{"compound": "hydroxylated monoclinic HfO₂(-111) surface (2.3 terminal OH/nm², 2.3 bridging OH/nm²)", "system": "Cl atom (in Cl3HMoO; bonded to Mo, and to Hf of the surface; one of 2 alike) of the adsorbed product of the step O-MoCl4* + H2O → O-MoCl3(OH)* + HCl (earlier: MoCl5 binds at O-H and loses Cl as HCl), coverage 0.76 × 10¹⁴ cm⁻²", "method": "r2SCAN+rVV10", "remark": "the product may have lower forms", "chlorine–molybdenum bond length [Å]": 2.51, "Cl–Hf bond length to the surface [Å]": 2.77, "z coordinate relative to the highest non-hydrogen atom of the slab without adsorbate [Å]": 0.5}